Within DFT-r2SCAN, trigonal Bi4CaMg5 (space group P-3m1) is found to have a hole effective mass (harmonic mean over directions) of 0.112 m0, a Hill-averaged shear modulus GH of 19.22 GPa, a VRH Young's modulus of 49.73 GPa, a second-order elastic constant C11 of 71.96 GPa and a second-order elastic constant C12 of 32.48 GPa.

Within DFT-PBEsol, RbGaBrCl2 (space group P1) (remark: doubtful) is found to have a hole effective mass (harmonic mean over directions) of 2.218 m0.

Within TASK, rhombohedral BiS2Sc3Te4 (space group R3m) is found to have a hole effective mass (harmonic mean over directions) of 0.368 m0.

Within DFT-r2SCAN, tetragonal KRbTe (space group P4/nmm) (remark: doubtful) is found to have a hole effective mass (harmonic mean over directions) of 1.472 m0.

BaTeI (space group Immm) was studied in DFT-r2SCAN (remark: doubtful), where its hole effective mass (harmonic mean over directions) equals 1.333 m0.

Within r2SCAN+D3(BJ), Hg3Ga3TeSe2I3 (space group P31m) is found to have a hole effective mass (harmonic mean over directions) of 0.332 m0, a highest phonon frequency at q = 0 for the cell used in the calculation of 260.7 cm-1 and an alloy formation enthalpy from the P3m1 parent compounds HgGaTeI and HgGaSeI of -0.708 meV/atom.

Within rVV10+U, rhombohedral ordered Mg0.25Cd0.5Zn0.25Te (space group R3m) is found to have a hole effective mass (harmonic mean over directions) of 0.183 m0.

Within r2SCAN+SOC, trigonal ordered PbS0.25Se0.25Te0.5 (space group P3m1) is found to have a hole effective mass (harmonic mean over directions) of 0.305 m0.

KNaLiAs (space group R3m) was studied in DFT-r2SCAN (remark: doubtful), where its hole effective mass (harmonic mean over directions) equals 0.669 m0.

rhombohedral Ba3O9Sc4 (space group R-3) was studied in r2SCAN+D3(BJ) (remark: doubtful: the cell's symmetry or starting geometry may have kept it from a lower structure), where its hole effective mass (harmonic mean over directions) equals 1.249 m0.

Mg2VO3 (space group Immm) was studied in DFT-PBEsol, where its hole effective mass (harmonic mean over directions) equals 1.983 m0, its Hill-averaged shear modulus GH equals 119.0 GPa, its VRH Young's modulus equals 290.3 GPa, its maximum site-projected spin moment equals 2.059 Bohr magnetons, its Voigt-Reuss-Hill Poisson ratio ν_VRH equals 0.219 and its longitudinal sound velocity vl (polycrystalline) equals 8.704 km/s.

Within DFT-r2SCAN, monoclinic As2B3InSb2 (space group C2) (remark: doubtful: the gap is so narrow that the bands may be inverted) is found to have a hole effective mass (harmonic mean over directions) of 0.150 m0.

Sb2S2Se (space group R-3m) was studied in r2SCAN+rVV10 (remark: doubtful), where its hole effective mass (harmonic mean over directions) equals 0.816 m0.

Within DFT-PBEsol, monoclinic BiCuSe3Sr (space group P2_1/m) (remark: doubtful) is found to have a hole effective mass (harmonic mean over directions) of 1.155 m0.

Within DFT-PBEsol, trigonal La4O9Sc2 (space group P3m1) (remark: doubtful) is found to have a hole effective mass (harmonic mean over directions) of 5.189 m0.

triclinic GaPSSe3 (space group P1) was studied in vdW-DF3-opt1, where its hole effective mass (harmonic mean over directions) equals 0.566 m0.